First-principles data

rhombohedral ScInGa$_{2}$O$_{6}$ in R3 | SCAN | computed VBM–CBM gap 3.38 eV
monoclinic ordered PtPdGe$_{0.5}$Si$_{1.5}$ in Pm, -2.4% equibiaxial strain in (001) | DFT-PBEsol | density of states N(E) averaged over approximately E$_{F}$ ± 0.2 eV 0.303 states/eV per atom | E$_{strain}$ 12.89 meV per atom | average in-plane stress (σ$_{xx}$ + σ$_{yy}$)/2 (tensile > 0) -5.749 GPa